Relaxed structures from a DFT study of interstitial H at the Ga core of the Frank partial of vacancy type in GaAs (F-43m)

They can include metastable forms and reference structures, such as a clean host or a free molecule. Learned potentials proposed many of the starting structures, and made any amorphous part.

The defect in the dipole's cell (As308Ga308H, charge +1), relaxed in r2SCAN:
617
Lattice="21.3215 -21.2769 -1.8854 20.0624 21.2769 1.9412 0 0 16.0337" pbc="T T T"
As 23.969 -11.877 0.05
Ga 26.288 -11.047 0.028
As 26.291 -8.588 0.032
Ga 28.539 -7.625 0.006
As 33.07 -7.46 0.031
Ga 7.865 -6.637 0.044
As 28.512 -5.214 0.021
Ga 24.009 -4.55 0.041
As 7.915 -4.169 0.032
Ga 30.556 -3.895 0.035
As 35.28 -3.737 0.048
Ga 10.279 -3.615 -0.032
Ga 3.351 -2.956 0.031
As 24.105 -2.114 0.038
Ga 29.555 -1.705 0.019
Ga 26.365 -1.227 0.018
As 3.493 -0.472 0.043
As 37.71 -0.355 0.048
As 19.105 -18.342 0.091
Ga 21.494 -17.58 0.094
As 21.583 -15.118 0.072
Ga 23.94 -14.341 0.06
Ga 16.951 -14.097 0.076
As 17.002 -11.633 0.07
Ga 19.349 -10.948 0.065
Ga 12.432 -10.396 0.076
As 19.38 -8.498 0.062
As 12.447 -7.943 0.089
Ga 21.702 -7.757 0.052
Ga 14.816 -7.386 0.059
Ga 35.273 -6.266 0.051
As 21.709 -5.31 0.053
As 14.849 -4.956 0.061
Ga 17.194 -4.327 0.066
Ga 37.638 -2.852 0.055
As 17.247 -1.909 0.088
Ga 19.56 -1.172 0.067
Ga 12.704 -0.594 0.095
Ga 14.957 2.118 0.218
As 12.603 1.737 0.872
Ga 9.471 7.562 1.785
As 7.359 6.179 1.938
As 14.092 7.654 1.923
As 9.533 10.022 1.875
As 16.305 11.026 1.95
Ga 11.684 11.327 1.911
Ga 27.459 -14.295 2.034
As 27.473 -11.793 2.039
Ga 29.686 -10.632 2.014
As 29.76 -8.168 2.03
Ga 25.151 -7.775 2.039
Ga 31.892 -6.797 2.039
As 25.151 -5.323 2.041
Ga 27.41 -4.402 2.026
As 31.891 -4.281 2.039
As 4.504 -3.834 2.033
Ga 6.893 -3.165 2.034
Ga 34.056 -2.942 2.046
As 27.73 -1.967 2.03
Ga 22.992 -1.253 2.042
As 7.171 -0.653 2.023
As 34.075 -0.307 2.037
Ga 4.811 0.316 2.021
Ga 31.903 0.995 2.002
As 22.973 1.176 2.039
Ga 25.265 1.962 2
As 4.968 2.817 2.01
As 32.165 3.479 2.012
Ga 7.375 3.603 2.017
Ga 34.552 4.04 2.021
As 25.298 4.366 2.019
As 18.536 4.525 2.043
Ga 27.632 4.96 1.989
Ga 20.821 5.307 2.024
As 34.655 6.524 2.011
As 27.724 7.383 1.999
As 20.844 7.745 1.993
Ga 30.106 7.877 2.002
Ga 23.155 8.486 1.995
Ga 16.335 8.585 1.962
As 30.126 10.33 1.998
As 23.186 10.927 1.982
Ga 25.525 11.607 1.99
Ga 18.61 11.868 1.964
As 25.562 14.053 1.979
As 18.635 14.323 1.955
Ga 20.975 15.106 1.966
As 21.042 17.565 1.959
As 22.679 -18.408 2.102
Ga 17.943 -17.487 2.094
As 25.117 -15.15 2.067
As 18.064 -15.009 2.08
Ga 20.426 -14.277 2.078
As 20.48 -11.814 2.068
As 13.55 -11.328 2.07
Ga 22.816 -11.048 2.056
Ga 15.903 -10.711 2.074
As 22.841 -8.59 2.053
As 15.924 -8.262 2.074
As 8.959 -7.564 2.055
Ga 18.271 -7.621 2.067
Ga 11.309 -6.96 2.064
As 18.295 -5.185 2.071
As 11.325 -4.477 2.07
Ga 20.608 -4.456 2.059
Ga 13.734 -4.112 2.067
As 20.688 -2.019 2.06
As 13.709 -1.718 2.075
Ga 16.085 -1.074 2.081
Ga 38.947 0.456 2.053
As 16.26 1.317 2.094
Ga 18.525 2.095 2.064
Ga 13.994 5.26 2.127
As 11.57 4.743 2.536
As 12.747 1.499 3.387
As 10.849 6.88 3.661
Ga 12.896 8.276 3.905
As 12.891 10.709 3.922
As 15.146 14.25 3.944
As 17.499 17.599 3.949
As 19.964 20.877 3.95
Ga 26.275 -11.048 4.045
As 26.281 -8.587 4.046
As 12.448 -7.934 4.045
Ga 28.514 -7.596 4.028
As 33.075 -7.474 4.041
As 28.499 -5.196 4.038
Ga 24.01 -4.557 4.048
Ga 30.561 -3.905 4.044
Ga 3.352 -2.959 4.029
Ga 29.524 -1.734 4.004
Ga 26.363 -1.274 4.037
As 3.499 -0.476 4.001
Ga 1.16 0.396 3.996
As 30.561 0.46 4.012
Ga 35.354 0.523 4.04
As 26.343 1.118 4.02
Ga 15.043 2.112 4.028
As 8.554 2.611 4.045
As 35.62 3.052 4.03
Ga 3.749 3.649 3.996
As 28.756 4.181 4.019
As 21.911 4.453 4.037
Ga 31.159 4.502 4.025
Ga 24.209 5.203 4.032
Ga 17.43 5.349 4.046
As 31.219 6.954 4.014
Ga 33.586 7.492 4.018
As 24.271 7.628 4.001
As 17.437 7.781 3.986
Ga 26.61 8.278 3.992
Ga 19.731 8.589 3.997
As 26.643 10.71 3.99
As 19.746 11.037 3.975
Ga 29.016 11.255 4
Ga 15.129 11.771 3.952
Ga 22.072 11.8 3.983
As 22.118 14.255 3.973
Ga 24.472 14.971 3.983
Ga 17.464 15.13 3.957
Ga 19.869 18.4 3.958
As 19.107 -18.343 4.102
Ga 21.495 -17.583 4.107
As 21.581 -15.12 4.085
Ga 23.937 -14.345 4.075
Ga 16.95 -14.102 4.083
As 23.961 -11.88 4.063
As 17.002 -11.638 4.075
Ga 19.349 -10.95 4.072
Ga 12.437 -10.388 4.06
As 19.38 -8.5 4.069
Ga 21.703 -7.76 4.059
Ga 14.814 -7.368 4.084
Ga 7.858 -6.633 4.059
Ga 35.273 -6.266 4.058
As 21.71 -5.314 4.06
As 14.839 -4.932 4.094
Ga 17.19 -4.324 4.076
As 7.9 -4.162 4.063
As 35.277 -3.734 4.051
Ga 37.636 -2.849 4.064
As 24.093 -2.121 4.051
As 17.248 -1.905 4.066
Ga 19.56 -1.166 4.055
Ga 12.709 -0.786 4.135
As 37.701 -0.352 4.056
Ga 8.246 0.111 4.148
As 19.566 1.264 4.094
Ga 21.863 2.02 4.053
As 15.17 4.505 4.087
Ga 10.269 -3.64 4.176
Ga 11.027 3.091 4.252
Ga 28.602 1.837 4.351
As 10.353 -1.222 4.816
Ga 9.558 7.319 5.786
As 9.598 9.869 5.831
As 7.347 6.142 5.901
As 13.993 7.524 5.938
Ga 11.684 11.303 5.924
Ga 27.493 -14.317 6.047
As 27.488 -11.811 6.036
Ga 29.716 -10.679 5.957
As 29.773 -8.199 6.004
Ga 31.891 -6.8 6.038
Ga 27.409 -4.393 6.046
As 31.893 -4.282 6.046
As 4.468 -3.849 6.042
As 27.741 -1.957 6.046
As 34.097 -0.323 6.049
Ga 4.664 0.337 6.03
Ga 31.92 0.926 6.04
H 28.642 1.713 6.038
Ga 25.237 1.935 6.04
As 4.951 2.818 5.999
As 32.16 3.44 6.031
Ga 7.375 3.595 6.018
Ga 34.545 4.032 6.035
As 25.327 4.351 6.029
Ga 27.647 5.04 6.025
Ga 20.804 5.297 6.042
As 34.652 6.518 6.026
As 27.718 7.441 6.012
As 20.855 7.737 5.998
Ga 30.111 7.889 6.016
Ga 16.247 8.516 5.98
Ga 23.163 8.486 6.003
As 30.131 10.339 6.008
As 23.187 10.926 5.989
As 16.281 10.98 5.962
Ga 25.53 11.59 5.996
Ga 18.589 11.845 5.975
As 25.561 14.041 5.99
As 18.625 14.307 5.964
Ga 20.967 15.097 5.972
As 21.04 17.559 5.963
As 22.69 -18.407 6.115
Ga 17.941 -17.486 6.102
As 25.135 -15.152 6.075
As 18.061 -15.007 6.09
Ga 20.422 -14.276 6.086
As 20.477 -11.813 6.078
As 13.54 -11.307 6.078
Ga 22.812 -11.046 6.067
Ga 15.902 -10.724 6.079
As 22.839 -8.588 6.064
As 15.926 -8.281 6.076
Ga 25.148 -7.77 6.052
As 8.973 -7.57 6.061
Ga 18.27 -7.626 6.075
Ga 11.358 -7.088 6.077
As 25.15 -5.318 6.054
As 18.292 -5.191 6.077
As 11.411 -4.662 6.084
Ga 20.605 -4.461 6.065
Ga 13.747 -4.009 6.101
Ga 6.835 -3.166 6.064
Ga 34.064 -2.951 6.054
As 20.661 -2.025 6.067
As 13.858 -1.566 6.142
Ga 22.97 -1.264 6.055
Ga 16.207 -1.032 6.088
As 6.923 -0.637 6.084
Ga 38.957 0.454 6.059
As 22.963 1.165 6.051
As 16.058 1.37 6.134
Ga 18.388 2.111 6.08
As 18.507 4.536 6.07
Ga 13.897 5.075 6.073
As 12.109 3.43 6.384
As 10.383 -1.186 7.342
Ga 28.603 1.839 7.725
As 10.705 6.858 7.843
Ga 12.829 8.198 7.936
As 12.874 10.66 7.935
Ga 26.288 -11.048 8.045
As 26.29 -8.59 8.049
Ga 28.538 -7.629 8.023
As 33.07 -7.461 8.049
As 28.512 -5.219 8.038
As 7.915 -4.169 8.049
Ga 30.562 -3.907 8.049
Ga 10.279 -3.615 7.985
Ga 3.351 -2.956 8.047
Ga 26.36 -1.269 8.049
Ga 8.333 0.206 7.964
Ga 1.158 0.398 8.035
As 8.585 2.819 8.046
As 35.619 3.05 8.041
Ga 3.769 3.649 8.005
As 28.756 4.186 8.036
As 21.919 4.451 8.04
Ga 31.159 4.504 8.032
Ga 24.215 5.202 8.026
As 31.219 6.956 8.022
Ga 33.583 7.507 8.026
As 24.268 7.627 8.013
As 17.445 7.781 7.981
Ga 26.608 8.275 8.029
Ga 19.738 8.586 7.992
As 26.64 10.706 8.009
As 19.747 11.033 7.98
Ga 29.01 11.253 8.011
Ga 15.108 11.755 7.957
Ga 22.07 11.795 7.99
As 15.14 14.243 7.951
As 22.109 14.249 7.98
Ga 24.459 14.96 7.987
Ga 17.461 15.128 7.963
As 17.501 17.6 7.956
Ga 19.876 18.402 7.965
As 19.99 20.88 7.956
As 19.105 -18.342 8.108
Ga 21.494 -17.58 8.11
As 21.582 -15.118 8.089
Ga 23.94 -14.341 8.077
Ga 16.951 -14.097 8.095
As 23.968 -11.878 8.067
As 17.002 -11.633 8.087
Ga 19.348 -10.949 8.082
Ga 12.433 -10.396 8.096
As 19.379 -8.499 8.079
As 12.447 -7.943 8.107
Ga 21.701 -7.759 8.069
Ga 14.816 -7.386 8.076
Ga 7.865 -6.637 8.06
Ga 35.272 -6.264 8.067
As 21.706 -5.313 8.07
As 14.849 -4.956 8.078
Ga 24.006 -4.555 8.059
Ga 17.194 -4.327 8.084
As 35.277 -3.734 8.065
Ga 37.637 -2.851 8.071
As 24.091 -2.119 8.057
As 17.248 -1.908 8.106
Ga 29.523 -1.736 8.07
Ga 19.56 -1.172 8.086
Ga 12.705 -0.594 8.111
As 3.494 -0.472 8.059
As 37.702 -0.354 8.063
As 30.56 0.459 8.066
Ga 35.355 0.521 8.058
As 26.344 1.122 8.06
As 19.572 1.258 8.05
Ga 21.867 2.018 8.052
As 15.111 4.521 8.117
Ga 17.385 5.351 8.079
Ga 14.957 2.118 8.233
Ga 10.73 4.351 8.16
As 12.603 1.737 8.886
Ga 9.471 7.562 9.802
As 14.092 7.654 9.94
As 9.533 10.021 9.892
Ga 11.684 11.325 9.929
Ga 29.686 -10.633 10.032
As 29.76 -8.168 10.048
Ga 27.41 -4.402 10.042
As 4.504 -3.834 10.049
As 27.73 -1.967 10.048
As 7.171 -0.653 10.04
Ga 4.811 0.316 10.038
As 4.968 2.817 10.027
As 32.165 3.479 10.047
Ga 7.375 3.603 10.034
Ga 34.552 4.039 10.044
As 25.298 4.366 10.043
Ga 20.821 5.307 10.044
As 7.359 6.179 9.955
As 34.654 6.524 10.032
As 27.724 7.383 10.027
As 20.844 7.745 10.009
Ga 30.106 7.877 10.031
Ga 23.155 8.486 10.014
Ga 16.335 8.584 9.979
As 30.126 10.33 10.017
As 23.186 10.927 9.998
As 16.305 11.026 9.966
Ga 25.525 11.607 10.003
Ga 18.61 11.867 9.981
As 25.562 14.053 9.993
As 18.635 14.323 9.971
Ga 20.975 15.105 9.982
As 21.042 17.565 9.975
As 22.679 -18.408 10.119
Ga 17.942 -17.487 10.112
As 25.117 -15.151 10.084
As 18.064 -15.009 10.098
Ga 20.426 -14.277 10.095
Ga 27.459 -14.296 10.051
As 20.479 -11.814 10.085
As 27.473 -11.794 10.056
As 13.549 -11.33 10.088
Ga 22.816 -11.048 10.073
Ga 15.902 -10.712 10.091
As 22.841 -8.59 10.07
As 15.924 -8.263 10.091
Ga 25.151 -7.775 10.057
As 8.96 -7.561 10.072
Ga 18.271 -7.622 10.084
Ga 11.309 -6.958 10.081
Ga 31.892 -6.797 10.057
As 25.151 -5.323 10.059
As 18.295 -5.185 10.088
As 11.326 -4.476 10.087
Ga 20.608 -4.456 10.077
As 31.891 -4.281 10.058
Ga 13.735 -4.112 10.084
Ga 6.893 -3.165 10.05
Ga 34.056 -2.943 10.065
As 20.688 -2.019 10.08
As 13.709 -1.717 10.092
Ga 22.992 -1.253 10.07
Ga 16.085 -1.074 10.098
As 34.075 -0.307 10.06
Ga 38.947 0.456 10.066
Ga 31.904 0.995 10.076
As 22.973 1.175 10.067
As 16.26 1.317 10.108
Ga 25.265 1.962 10.081
Ga 18.525 2.095 10.077
As 18.536 4.525 10.06
Ga 27.632 4.961 10.067
Ga 13.994 5.26 10.143
As 11.57 4.743 10.553
As 12.747 1.499 11.402
As 10.849 6.88 11.679
Ga 12.896 8.276 11.922
As 12.891 10.709 11.94
Ga 28.514 -7.592 12.045
Ga 3.352 -2.96 12.045
As 3.499 -0.477 12.017
Ga 1.16 0.396 12.012
Ga 15.042 2.112 12.043
Ga 3.749 3.649 12.013
As 31.214 6.946 12.037
Ga 33.579 7.49 12.038
As 24.269 7.628 12.019
As 17.437 7.781 12.003
Ga 26.605 8.29 12.011
Ga 19.732 8.589 12.014
As 26.641 10.72 12.005
As 19.747 11.037 11.991
Ga 29.016 11.258 12.018
Ga 15.129 11.771 11.968
Ga 22.072 11.8 12
As 15.146 14.25 11.959
As 22.118 14.256 11.989
Ga 24.472 14.971 11.999
Ga 17.464 15.13 11.973
As 17.5 17.599 11.964
Ga 19.869 18.4 11.974
As 19.964 20.876 11.964
As 19.108 -18.343 12.119
Ga 21.496 -17.583 12.124
As 21.581 -15.12 12.102
Ga 23.937 -14.345 12.092
Ga 16.948 -14.102 12.1
As 23.961 -11.88 12.08
As 17.002 -11.638 12.092
Ga 26.275 -11.047 12.062
Ga 19.349 -10.95 12.089
Ga 12.438 -10.385 12.077
As 26.282 -8.586 12.063
As 19.381 -8.5 12.086
As 12.449 -7.932 12.062
Ga 21.704 -7.758 12.077
As 33.075 -7.473 12.059
Ga 14.814 -7.367 12.101
Ga 7.858 -6.631 12.076
Ga 35.274 -6.268 12.074
As 21.712 -5.312 12.078
As 28.499 -5.191 12.055
As 14.84 -4.931 12.111
Ga 24.013 -4.552 12.066
Ga 17.19 -4.324 12.094
As 7.9 -4.16 12.08
Ga 30.555 -3.893 12.057
As 35.28 -3.738 12.067
Ga 37.638 -2.851 12.08
As 24.106 -2.116 12.071
As 17.247 -1.905 12.084
Ga 29.554 -1.703 12.055
Ga 19.559 -1.166 12.074
Ga 26.367 -1.233 12.067
As 37.709 -0.354 12.071
As 30.535 0.501 12.061
Ga 35.365 0.52 12.058
As 26.4 1.149 12.066
As 19.557 1.264 12.11
Ga 21.851 2.022 12.073
As 8.554 2.611 12.062
As 35.62 3.051 12.051
As 28.74 4.125 12.064
As 15.17 4.505 12.104
As 21.912 4.455 12.055
Ga 31.127 4.492 12.06
Ga 24.214 5.201 12.065
Ga 17.43 5.348 12.062
Ga 10.269 -3.639 12.193
Ga 12.709 -0.786 12.152
Ga 8.246 0.111 12.165
Ga 11.027 3.09 12.268
As 10.353 -1.221 12.833
Ga 28.614 1.833 12.815
Ga 9.558 7.319 13.803
As 9.598 9.87 13.849
As 7.347 6.142 13.918
Ga 11.684 11.304 13.942
Ga 29.716 -10.676 13.974
As 29.774 -8.196 14.021
Ga 4.663 0.337 14.047
As 4.951 2.818 14.016
As 32.157 3.419 14.047
Ga 7.375 3.595 14.035
As 25.341 4.344 14.045
Ga 27.667 5.071 14.041
As 34.651 6.516 14.043
As 13.993 7.523 13.955
As 27.71 7.466 14.029
As 20.854 7.738 14.015
Ga 30.106 7.894 14.032
Ga 16.248 8.516 13.997
Ga 23.163 8.488 14.02
As 30.133 10.344 14.024
As 23.186 10.927 14.006
As 16.281 10.979 13.978
Ga 25.529 11.594 14.013
Ga 18.589 11.844 13.991
As 25.561 14.045 14.007
As 18.625 14.307 13.98
Ga 20.967 15.097 13.989
As 21.04 17.559 13.979
As 22.69 -18.407 14.132
Ga 17.94 -17.486 14.118
As 25.136 -15.151 14.092
As 18.061 -15.007 14.106
Ga 20.422 -14.276 14.103
Ga 27.493 -14.317 14.064
As 20.478 -11.813 14.094
As 27.488 -11.81 14.053
As 13.538 -11.309 14.094
Ga 22.812 -11.045 14.084
Ga 15.9 -10.725 14.096
As 22.84 -8.587 14.081
As 15.925 -8.282 14.093
Ga 25.149 -7.769 14.069
As 8.973 -7.568 14.078
Ga 18.27 -7.626 14.092
Ga 11.359 -7.087 14.094
Ga 31.89 -6.792 14.055
As 25.152 -5.316 14.071
As 18.292 -5.192 14.094
As 11.411 -4.66 14.101
Ga 20.605 -4.461 14.082
Ga 27.408 -4.386 14.063
As 31.89 -4.274 14.063
Ga 13.746 -4.009 14.118
As 4.468 -3.849 14.059
Ga 6.835 -3.166 14.081
Ga 34.07 -2.953 14.071
As 20.663 -2.026 14.084
As 27.749 -1.955 14.063
Ga 22.973 -1.261 14.072
Ga 16.206 -1.032 14.104
As 6.922 -0.637 14.101
As 34.127 -0.334 14.066
Ga 38.961 0.453 14.076
Ga 31.942 0.88 14.056
As 22.944 1.167 14.068
Ga 25.219 1.916 14.056
Ga 18.383 2.112 14.097
Ga 34.532 4.03 14.052
As 18.506 4.537 14.087
Ga 13.896 5.074 14.09
Ga 20.803 5.298 14.059
As 13.857 -1.565 14.159
As 16.055 1.37 14.151
As 12.109 3.429 14.401
Ga 28.614 1.835 15.29
As 10.383 -1.185 15.359
As 10.705 6.857 15.86
Ga 8.332 0.206 15.981
As 30.534 0.501 16.049
As 26.401 1.154 16.046
Ga 3.769 3.65 16.022
As 28.739 4.13 16.024
Ga 31.128 4.493 16.03
Ga 24.219 5.2 16.026
As 31.214 6.948 16.033
Ga 33.575 7.504 16.039
As 24.267 7.627 16.029
As 17.445 7.781 15.999
Ga 12.829 8.197 15.952
Ga 26.603 8.287 16.043
Ga 19.738 8.587 16.009
As 12.874 10.66 15.951
As 26.637 10.716 16.028
As 19.747 11.033 15.998
Ga 29.01 11.256 16.026
Ga 15.109 11.755 15.973
Ga 22.07 11.796 16.007
As 15.141 14.242 15.968
As 22.109 14.249 15.998
Ga 24.458 14.96 16.006
Ga 17.461 15.127 15.98
As 17.502 17.599 15.972
Ga 19.877 18.402 15.982
As 19.992 20.879 15.973
Ga 1.158 0.398 16.053
Ga 35.366 0.518 16.073
As 19.563 1.259 16.068
Ga 21.855 2.02 16.066
As 8.585 2.819 16.062
As 35.62 3.048 16.054
As 15.111 4.521 16.134
As 21.919 4.453 16.056
Ga 17.385 5.351 16.096
Ga 10.73 4.351 16.177
